According to LAK, TaRuN in P4/nmm, tetragonal has a density of states within about 0.4 eV of the Fermi level of 0.509 states/eV per atom.

At the r2SCAN level, CsCl-type nickel monoaluminide shows a density of states within about 0.4 eV of the Fermi level of 0.433 states/eV per atom.

According to AM05, A15 V3Si in Pm-3n (remark: doubtful) has a density of states within about 0.4 eV of the Fermi level of 1.160 states/eV per atom.

According to PBEsol, a neutral N interstitial in Cu in Fm-3m (27-atom cell) has a density of states within about 0.4 eV of the Fermi level of 0.310 states/eV per atom.

At the WC level, Co substituting for Li in InLiO in P4/mmm (25% Co) (remark: doubtful) shows a density of states within about 0.4 eV of the Fermi level of 0.431 states/eV per atom and a spin polarisation near the Fermi level of -55.04 %.

At the WC level, Ga at the Ge position in Ti$_{4}$Si$_{3}$Ge in Fmmm, orthorhombic (1 out of 4) shows a density of states within about 0.4 eV of the Fermi level of 0.625 states/eV per atom.

At the PBE level, a neutral Ti vacancy in TiZr2N3 in P-3m1 (24-atom cell) shows a density of states within about 0.4 eV of the Fermi level of 0.322 states/eV per atom.

At the SCAN level, Ta at the Sr position in SrPt$_{2}$ in Fd$\bar{3}$m, cubic (1 out of 8) shows a density of states within about 0.4 eV of the Fermi level of 0.548 states/eV per atom.

According to PBEsol, W at the Ti position (site 4 of 4) in Ti$_{4}$Nb$_{2}$C$_{3}$N$_{3}$ in Pm, monoclinic (dopant: W, 12.5%) has a density of states within about 0.4 eV of the Fermi level of 0.345 states/eV per atom.

At the LAK level, HfTi$_{2}$N$_{3}$ in P$\bar{3}$m1, trigonal shows a density of states within about 0.4 eV of the Fermi level of 0.363 states/eV per atom.

According to r2SCAN, S at the Se position (4-fold site) in Ti$_{3}$Se$_{4}$ in P6$_{3}$/m, hexagonal (1 out of 16) has a density of states within about 0.4 eV of the Fermi level of 0.595 states/eV per atom.

At the LDA (VWN) level, CoCuAl$_{4}$ in P4/mmm, tetragonal shows a density of states within about 0.4 eV of the Fermi level of 0.521 states/eV per atom.